Crystal	Space group	Case	Functional	Remark	Result
platinum dialuminide	Fm-3m, no. 225	I(i) defect, I takes a site of Pt and pushes that atom out, under 1 bar of I2, if no compound forms	RPBE on rescaled r²SCAN geometries	not checked against measurements; the lowest interstitial has a host atom off its site, which may take a high barrier to reach; in the undisturbed crystal it would dissolve less, bind to vacancies much more strongly and perhaps move faster	base-10 logarithm of the solid solubility of iodine at 100 °C in atoms per matrix atom -38.1; base-10 logarithm of the solid solubility of iodine at 400 °C in atoms per matrix atom -22.9; base-10 logarithm of the solid solubility of iodine at 800 °C in atoms per matrix atom -15.9
hexagonal lanthanum(III) oxide	-	Si(La) defect, charge 0, spin 1/2, about Cs symmetry, nucleus: La with 7 O at 2.37 to 2.84 Å, 3.92 Å from the atom with the most spin	DD-PBE0 on HSE06 geometries	hardly checked against measurements for such a metal; this charge is never the stable one; probably depends on the cell's size; the orbital term is left out, and may be large; the isotropic part lacks core polarization	isotropic part of the ¹³⁹La hyperfine tensor -8.88 MHz; b(¹³⁹La) (A∥ = a_iso + 2b) 2.89 MHz
a-In–Ga–Zn–O with cation ratio In:Ga:Zn = 2:1:3	-	O atom (bonded to 2 In, 1 Ga and 1 Zn; 3.99 Å from the defect) at an O vacancy holding one H (charge +1; as H on metal; the missing O was bonded to 3 In; nearest metals In at 2.1 Å, In at 2.2 Å, In at 2.6 Å, Ga at 2.7 Å and Ga at 3.2 Å)	r2SCAN	such values missed their lab check; a learned potential made the glass; the sign means little, as η is near 1	¹⁷O QCC (C_Q) 1.69 MHz; asymmetry parameter of the nuclear quadrupole interaction 0.94
molybdenum hemicarbide	Pbcn, no. 60	N(i) defect, most stable site, N takes a site of C and pushes that atom out, N next to 6 Mo and 1 C, host C displaced off the lattice sites	r2SCAN	-	d_min(N-Mo) 2.05 angstrom; d_min(N-C) 2.56 angstrom; off-centre distance of nitrogen from the closest ideal carbon site (vacated) 0.20 angstrom
Al_Si at the coherent C54-TiSi2(001)/O-terminated SiO2(0001) (α-quartz) interface	-	substituting for Si 1.2 Å from the interface plane, towards the SiO2, one solute atom per 0.59 nm², matched at 1:1 surface cells, rotated by 0.1°, SiO2 strained by -2.9% and -3.4%, with a the shortest axis and c the longest	r2SCAN	not checked against measurements; an idealized interface, with no sites tried inside the SiO2; the solute relaxes over 1 Å off that site	segregation energy from substitutional solution in the TiSi2 bulk (negative when the solute is bound) -1.67 eV
(Ga2Al)≡N• dangling bond near the Si3N4/polar Al0.25Ga0.75N interfaces	-	1.0 Å into the Al0.25Ga0.75N from interface 2, the N face, (000-1), of Al0.25Ga0.75N against Si3N4, total charge 0, reaction: N-H → bare N + H on a nearby anion	HSE06	one path at one site in one model; the bonds that change differ from those named; not checked against measurements	forward reaction barrier 0.71 eV; reverse energy barrier 1.24 eV; energy of reaction (final minus initial state) -0.54 eV
the gas-phase protolysis WH2Cp2 + CH3SH → WH2(CH3S)Cp + CpH	-	-	transition-state theory with Eckart tunneling on ωB97M-V//ωB97X-D3(BJ)	this method missed its lab check on rates; part of the path wasn't followed, so the barrier may be higher	log10 of the per-collision reaction probability at 100 °C in the high-pressure limit -26.7; log10 of the per-collision reaction probability at 200 °C in the high-pressure limit -22.2; log10 of the per-collision reaction probability at 300 °C in the high-pressure limit -19.2; log10 of the per-collision reaction probability at 400 °C in the high-pressure limit -17.1
amorphous gallium zinc oxide with an atomic Ga:Zn ratio of 1:2	-	O atom (bonded to 4 Zn; 3.95 Å from the defect) at interstitial H (charge -1; as a hydroxyl; nearest metals Ga at 2.3 Å, Zn at 2.4 Å, Ga at 2.6 Å, Ga at 2.7 Å and Zn at 2.8 Å)	HSE06 on r²SCAN geometries	such values missed their lab check; a learned potential made the glass; it may ionize in a larger cell; metals trap two of the electrons, and in HSE06 such forms are almost never as stable as charge +1	¹⁷O QCC (C_Q) -1.72 MHz
a-Ta2O5 functionalized with OH at 4.7 groups/nm²	-	C atom (in C8H19N2Ta; bonded to 2 H, N and C; C-N 1.46 Å, C-C 1.52 Å) of the adsorbed product of the step O-H* + O-Ta(NtBu)(NEt2)2* → (O)2Ta(NtBu)(NEt2)* + HNEt2 (earlier: Ta(NtBu)(NEt2)3 binds at O-H and loses NEt2 as HNEt2), coverage 0.79 per nm²	r²SCAN+rVV10	one small patch, and a learned potential made the glass; the surface is metastable, as it has a lower form; the product may have lower forms	distance from C to its nearest bonded H neighbour 1.09 angstrom; largest bond length d(C–H) 1.10 angstrom; z coordinate relative to the highest non-hydrogen atom of the slab without adsorbate 1.1 angstrom
zinc-blende carborundum	-	Ti(C) defect, charge +1, 1 unpaired electron, Ti relaxed off the site, like an interstitial beside a vacancy	r2SCAN	-	smallest eigenvalue of the on-site force-constant matrix of Ti 11.3 eV/Å²; intermediate principal value of the onsite force-constant tensor Φ_ii of the titanium atom 31.5 eV/Å²; on-site force constant of Ti along the stiffest direction 31.5 eV/Å²
Si2H6 on Si-terminated NbSi2(10-12) with 3.9 preadsorbed N(CH3)2 per nm²	-	1.53 nm² cell	rev-vdW-DF2	this method missed its lab check on clean surfaces; the layer rearranges into a higher form than its reference, and a lower one may exist; an adsorbed state may be short-lived	adsorption energy, with more negative values meaning stronger binding -0.33 eV
wurtzite AlN with Zn on 16.7% of the cation sites and Zr on 16.7% of the cation sites	-	(0001) film at -3% biaxial strain, one quasi-random Al32Zn8Zr8N48 cell, uniform polarization reversal through the layered hexagonal structure	LDA	not checked against measurements	ferroelectric switching energy barrier 487.5 meV per formula unit; energy of the switched state relative to the initial state, with the dopant sites unchanged -7.3 meV per formula unit; spontaneous polarization P_s (half the switched charge along c) 137.5 μC/cm²